crystal, space group, case, experiment, theory, remark, result
ZrBi2CaS6, P2/c, -, -, r2SCAN, -, total magnetic moment per atom 0.00 Bohr magnetons per atom
(NO2)Zr2(PO4)F6, I41md, -, -, r2SCAN, -, formation energy -2.73 eV/atom
S6O18, P-1, -, S6O18 (phase not stated): density 2.29 g/cm³ (298 K), r2SCAN+D4, -, density ρ 2.44 g/cm³; formation energy ΔEcp relative to the most competing phases 19 meV/atom
TlIn5S8, C2/m, reaction: uptake_O2, -, "RPA, on the same equation", with the correction of another form of a product, −ΔE_RPA for O2 uptake 3.93 eV per molecule
rhombohedral B4C, R-3m, -, -, SCAN, -, atomic volume 7.3 Å^3/atom
InCu5O4, P2/c, -, -, r2SCAN+rVV10, -, density ρ 6.59 g/cm³; formation energy ΔEcp relative to the most competing phases 77 meV/atom; cohesive energy 4.27 eV/atom
Y3Zr3CoSb2, P-62m, -, -, PBEsol, the magnetic order is undecided, total magnetic moment per atom 0.10 Bohr magnetons per atom
Sc3In2N5, Cmmm, -, -, r2SCAN, -, formation energy -1.20 eV/atom
SnIn2CdAs4, I-42m, (103) slab, -, r2SCAN+rVV10, -, surface formation energy 0.74 J/m²
VMgSiO4, Imma, -, -, r2SCAN+U, -, atomic volume 9.7 Å^3/atom
NiMnSc6, Pnma, -, -, r2SCAN, -, atomic volume 21.3 Å^3/atom
scandium orthoarsenate, P2/c, -, -, r2SCAN, -, shear modulus G 92 GPa; modulus of elasticity 238 GPa
spinel nickel orthogermanate, -, (100) slab, -, r2SCAN+U, -, ionisation energy 6.97 eV
InScBa2Se5, Cmc21, -, -, r2SCAN, -, density ρ 5.21 g/cm³; cohesive energy 4.42 eV/atom
Sc2SiTe5, C2/m, -, -, r2SCAN+rVV10, -, theoretical bandgap 0.00 eV
CuNiCoCrH4, I-4m2, (001) slab, -, r2SCAN, -, surface formation energy 1.13 J/m²